Formula	Symmetry	Theory	Volume per atom [Å³/atom]
AgIn2Ga	P4/mmm	r²SCAN	21